First-principles data

Calculations on Ag<sub>4</sub>InGaB<sub>2</sub>S<sub>8</sub> (C2) with AM05 yield a direction-averaged hole mass m<sub>h</sub> (harmonic mean) of 0.864 m0. With r²SCAN, we obtain for V<sub>8</sub>Zn (I4/mmm) (ε_[100] = +1%, uniaxial) (remark: doubtful: the average over energy may be far from the value at the Fermi level itself, and can even change the other way) a near-Fermi-level density of states (DOS, window half-width ≈ 0.2 eV) of 1.150 states/eV per atom. Calculations on ordered Sn<sub>1.5</sub>Si<sub>1.5</sub>P<sub>4</sub> (Pm) with PET-OMAD-S (machine-learned potential) yield a lowest ω<sub>opt</sub>(Γ) (< 0 if imaginary) of -157.2 cm⁻¹. With vdW-DF2, we obtain for HfTa2VS8 (P2/m) a net spin moment of 0.15 Bohr magnetons per atom.